Compound	Symmetry	System	Method	Remark	Result
CuAu-I ordered InGaAs2	P-4m2, no. 115	substitutional chromium on the gallium site, net spin 3 μB at charge 0 and 4 μB at charge -1	DD-r²SCAN	from an extrapolated curve; such barriers missed their lab check, and real ones can be far lower	height of the crossing point above the initial-state minimum in the configuration coordinate diagram, hole capture at q = -1 0.28 eV
amorphous In-Ga-Zn oxide (In:Ga:Zn = 3:1:1)	-	In atom (bonded to 5 O; 3.04 Å from the defect) at an O vacancy holding two H (charge 0; as two H on metals; the missing O was bonded to 3 In and 1 Zn; nearest metals In at 2.1 Å, In at 2.1 Å, Zn at 2.3 Å, In at 2.5 Å and Zn at 2.9 Å)	HSE06 on r²SCAN geometries	such values missed their lab check, which had only other elements; a learned potential made the glass	¹¹⁵In nuclear quadrupole coupling constant (C_Q) -167 MHz
amorphous InGaZnO_x (In/Ga/Zn molar ratio 10/1/1)	-	In atom (neighbours O at 2.08, 2.10, 2.17, 2.18, 2.26 and 2.27 Å; nearest metal Zn at 3.01 Å; 2.6 Å from the defect) at interstitial H (charge +1; as a hydroxyl; nearest metals In at 2.6 Å, In at 2.6 Å, Zn at 2.7 Å, In at 2.8 Å and In at 3.3 Å)	r2SCAN	not checked against measurements; a learned potential made the glass; without the cell's charged background, about 0.2 eV higher per unit of positive charge; with the core hole its sign may differ	initial-state ΔBE(In 1s) vs. the In mean in the defect-free film -0.31 eV; initial-state In 1s core-level binding energy shift relative to the same atom in the defect-free structure -0.36 eV
gaseous Cr(C7H5N)2 (C7H5N has SMILES N#Cc1ccccc1)	-	from the crystal with space group P21/c, 4 formula units per primitive cell	r²SCAN on an unrelaxed geometry taken from a crystal	-	energy of the S = 1 state relative to the S = 0 state 124 kJ/mol; energy of the S = 2 state relative to the S = 0 state 335 kJ/mol
amorphous indium-gallium oxide (2:1 In:Ga)	-	In atom (neighbours O at 2.04, 2.11, 2.16, 2.16, 2.25 and 2.36 Å; nearest metal In at 3.29 Å; 2.29 Å from the defect) at interstitial H (charge +1; as a hydroxyl; nearest metals In at 2.3 Å, In at 2.5 Å, In at 2.8 Å, In at 2.8 Å and In at 2.8 Å)	LAK on r²SCAN geometries	such values missed their lab check, which had only other elements; a learned potential made the glass; the sign means little, as η is near 1	¹¹⁵In nuclear quadrupole coupling constant (C_Q) 292 MHz; quadrupolar asymmetry parameter ηQ 0.90
subsurface interstitial B under the Cu(100) surface	-	1.7 B atoms/nm², most stable site 2.15 to 4.3 Å deep	rev-vdW-DF2	-	B local vibrational mode (LVM) frequency, lowest of three, host frozen 563 1/cm; second lowest of the three B normal-mode frequencies in a rigid host 611 1/cm; vibrational wavenumber of B in the frozen host (highest of its three modes) 616 1/cm
lead zirconium oxide PbZrO3	Pbam, no. 55	substitutional silver on the zirconium site	r²SCAN with HSE06 band edges	such peaks were too low in GaN	PL peak position for radiative electron capture by the -2 charge state 1.39 eV
substitutional carbon (C_O) with additional hydrogen near the a-SiO2/a-InGaZnO4 heterointerface	-	2.5 Å into the amorphous InGaZnO4 from interface 2	r2SCAN	one site in one model; includes a wider rearrangement of the stack; an unsure charge correction; the passivant doesn't stay bonded at the defect; not checked against measurements	energy change on passivation, atoms exchanged with H2 molecules, Fermi level at midgap of amorphous InGaZnO4 (negative if exothermic) -2.07 eV
acidic Si–O hydrolysis (cluster: Si(OH)3-OSiH3, model for: SiO2, etchant: aq. H3O⁺)	-	4 further explicit waters, etchant at 1 mol/L, associative path	ωB97M-V/C-PCM//B3LYP-D4	this method missed its lab check; the change with temperature is unreliable; probably too high, as the hydronium must stay beside the bond	log10 of the Eyring rate constant per bond (s⁻¹) at 80 °C and 1 M etchant -1.2; log10 of the Eyring rate constant per bond (s⁻¹) at 160 °C and 1 M etchant -0.6
amorphous indium-gallium oxide (1:5 In:Ga)	-	O atom (bonded to 3 Ga; 2.83 Å from the defect) at interstitial H (charge -1; as H on metal; nearest metals Ga at 1.5 Å, In at 2.3 Å, Ga at 2.3 Å, Ga at 3.5 Å and Ga at 3.5 Å)	r2SCAN	such values missed their lab check; a learned potential made the glass; usually not the lowest form at this charge; includes a lasting rearrangement of the glass	nuclear quadrupole coupling constant C_Q of ¹⁷O 5.08 MHz; quadrupolar asymmetry parameter ηQ 0.48
outward hopping of C atoms at the TiSi(210) surface with Si/Ti termination	-	axes b < c < a, 1.0 C atoms/nm², from its most stable site up to 2.15 Å deep to that on the surface	rev-vdW-DF2 + harmonic transition-state theory	not checked against measurements; a host atom moved far off its site	log10 k (k in s⁻¹) at 200 °C 2.3; log10 k (k in s⁻¹) at 300 °C 4.1; log10 k (k in s⁻¹) at 400 °C 5.3
β-Ga2O3	-	vacancy on the gallium sublattice next to substitutional hafnium on the gallium site, on the Ga site with 4 O neighbours at a mean 1.84 Å and the Ga site with 4 O neighbours at a mean 1.84 Å, net spin 2 μB at charge 0 and 1 μB at charge -1	DD-r²SCAN	it has rearranged away from the named sites; one charge is never the lowest (negative U); the host also self-traps holes; such values missed their lab check	free-to-bound emission linewidth at 0 K (hole capture in charge state -1) 0.58 eV
Si0.5Ge0.5(001)-2×1 (clean)	-	gain peak (mostly the Si-H stretch of SiH3 bonded to Si; the lower in wavenumber of 2 such) in the infrared difference spectrum (after less before, reacting groups only, field normal to the surface, 20 cm-1 line width) of the step Si2H6(g) → Si2H5* + H* (at the two atoms of one dimer (bare Si and bare Si)), 2.5 nm² cell	r²SCAN+rVV10	the product may have lower forms	harmonic normal-mode frequency 2156 1/cm
interstitial O near the interface of amorphous ZrO2 on amorphous Al2O3	-	1.5 Å into the amorphous Al2O3 from interface 1, bonded to 1 Al + 3 Zr at charge +2, bonded to 3 Al + 1 Zr at charge -2, Fermi level at the VBM of amorphous ZrO2, against O2 molecules	HISS	one site in one model; not checked against measurements	defect formation energy in charge state 0 0.44 eV
bare, unpassivated (-111) surface of the monoclinic polymorph of HfO2	-	intact adsorbed SiH4, coverage 0.76 per nm²	r²SCAN on r²SCAN+rVV10 geometries	at best metastable, as a reacted form is lower	ΔVL on adsorption with respect to the adsorbate-free substrate 0.29 eV
ZB GaAs	-	gallium antisite on the arsenic site next to an arsenic antisite on the gallium site, charge +1, spin 1/2, about Cs symmetry, nucleus: Ga with 1 Ga at 2.39 Å and 3 As at 2.45 to 2.47 Å, 2.39 Å from the atom with the most spin	HSE06	probably depends on the cell's size; sensitive to the k-mesh	atomic spin population (Voronoi partitioning) 0.000 electrons; atomic s spin population ρs (PAW sphere) -0.004 electrons; spin-up minus spin-down p occupation in the atom's PAW sphere -0.005 electrons; d contribution to the site's PAW-sphere spin magnetisation 0.005 electrons
Ge(111) with a full layer of F, one on each top Ge atom	-	etch step Cl2(g) → Cl (on a further Ge) + Cl (on a further Ge), with the surface's Ge-Ge and Ge-Ge parted, and Ge-F formed (the first reaction of Cl2 near the Ge-Ge back bond of (*Ge)GeF3; once the site has reacted with 2 F2), 1.25 nm² cell	rev-vdW-DF2//r²SCAN+rVV10	not checked against measurements; an adsorbed atom starts beneath the surface	adsorption energy of the reactant in the initial state, negative when bound -0.18 eV
initially bare anatase TiO2(001), after adsorbing 0.8 HCl per nm²	-	1.28 nm² cell	r²SCAN+rVV10	a rebuilt layer, which a real surface needn't reach; the starting surface has a lower form	pre-modification mean Bader charge of surface Ti that becomes bonded to 1 added Cl 2.29 e; final-state mean Bader charge of surface titanium bonded to 1 added Cl 2.26 e; avg. Ti-O back bond length, surface before modification, intact bonds, surface Ti with 1 added Cl 1.884 Å; mean Ti–O back-bond length after modification, intact back bonds of surface Ti bonded to 1 added Cl 1.906 Å
H-covered Si(001)-2×1	-	neutral Sb atom on Si's site, 2.36 nm² cell	r²SCAN+rVV10	a state is metallic, and so sensitive to the k-mesh	mean length of the Sb atom's bonds to the host (in the top atomic layer) 2.60 Å; mean length of the Sb atom's bonds to the host (in the third atomic layer (between the dimer rows)) 2.59 Å; mean length of the Sb atom's bonds to the host (in the third atomic layer (under a dimer row)) 2.56 Å; mean length of the Sb atom's bonds to the host (in the fourth atomic layer (between the dimer rows)) 2.59 Å; mean length of the Sb atom's bonds to the host (in the fourth atomic layer (under a dimer row)) 2.54 Å; mean length of the Sb atom's bonds to the host (in the sixth atomic layer) 2.56 Å
Aurivillius-phase SrBi2Ta2O9	Cmc2_1, no. 36	substitutional chromium on the tantalum site	r²SCAN with HSE06 band edges	less sure for a partly filled d or f shell; a charge may not be stable; the host's gap is unsure; this method missed its lab check	ε(0/-1) − Ev 1.79 eV; Ec − ε(0/-1) 1.98 eV; ε(-1/-2) − Ev 1.99 eV; Ec − ε(-1/-2) 1.78 eV
amorphous gallium-zinc oxide (1:1 Ga:Zn)	-	Zn atom (bonded to 3 O and 1 H; to 4 O without the defect; 1.82 Å from the defect) at an O vacancy holding two H (charge 0; as two H on metals; the missing O was bonded to 1 Ga and 2 Zn; nearest metals Ga at 1.8 Å, Zn at 2.0 Å, Zn at 2.1 Å, Zn at 2.8 Å and Zn at 3.7 Å)	r2SCAN	not checked against measurements; a learned potential made the glass; with the core hole its sign may differ	initial-state ΔBE(Zn 1s) vs. the Zn mean in the defect-free film 0.36 eV; initial-state Zn 1s core-level binding energy shift relative to the same atom in the defect-free structure 1.17 eV
P6₃mc phase of ZnO with 1.39% of its zinc atoms replaced by cadmium (5.9×10²⁰ cm⁻³)	-	periodic array of neutral dopants, at the undoped r2SCAN lattice, no spin-orbit coupling	TASK on r²SCAN geometries	not checked against measurements	VBM energy of the doped crystal relative to the pristine VBM, after alignment at the host cores 0.010 eV; Bloch spectral weight of the VB edge 99 %; Cd character of the VBM 0.3 %; energy shift of the bottom of the conduction band on doping, with the cores of the host atoms lined up -0.017 eV; retained spectral weight at the conduction band minimum (CBM) 100 %; Cd character of the CBM 2.0 %
H transfer to the surface (SiHCl3* → SiCl3* + H*) on the Si-terminated TaSi2(10-12) slab with a preadsorbed Ta layer of 17.7 atoms nm⁻²	-	1.53 nm² cell	harmonic transition-state theory on RPBE//rev-vdW-DF2	an adsorbed state may be short-lived; it may split as it lands; the layer has a lower arrangement that the search missed; the surface itself rearranges; the path may rise further; only an estimate, as no saddle converged; may be too fast, as any rise to the separated fragments isn't counted	log10 of the forward rate constant in s⁻¹ at 200 °C 8.4; log10 of the forward rate constant in s⁻¹ at 300 °C 9.1; log10 of the forward rate constant in s⁻¹ at 400 °C 9.6
amorphous InGaZnO_x (In/Ga/Zn molar ratio 2/1/2)	-	28 Zn atoms, defect-free, quenched sample 6	r2SCAN	such values missed their lab check; a learned potential made the glass	mean absolute ⁶⁷Zn quadrupolar coupling constant C_Q over all sites 19.0 MHz; mean absolute ⁶⁷Zn C_Q of the 23 ZnO4 sites 18.2 MHz; mean absolute ⁶⁷Zn C_Q of the 5 ZnO5 sites 22.8 MHz